clean Si(100)-p(2×2) with buckled dimers, band of the Si-Si stretch of Si bonded to three C and Si (mixed with the motion of the slab's own bonds; one mode per cell) at the reacting site after the step SiMe3Cl → SiMe3* + Cl*, 1.2 nm² cell | rev-vdW-DF2 (remark: not checked against measurements; the product may have lower forms) | infrared band strength per cell for out-of-plane polarisation: 0.5 km/mol
amorphous SiO2 with 4.1 OH/nm², band of the O-H stretch of weakly hydrogen-bonded OH bonded to Si (one mode per cell) at the reacting site after the step O-H* + SiMe3Cl → O-SiMe2Cl* + CH4, 1.5 nm² cell | rev-vdW-DF2 (remark: not checked against measurements; one small patch, and a learned potential made the glass; the product may have lower forms) | infrared band strength per cell for out-of-plane polarisation: 14 km/mol
amorphous Si3N4 with 4.3 F and 4.3 NH per nm², band of the N-H stretch of NH bonded to two Si (3 modes per cell), 1.2 nm² cell | rev-vdW-DF2 (remark: not checked against measurements; one small patch, and a learned potential made the glass) | infrared band strength per cell for out-of-plane polarisation: 45 km/mol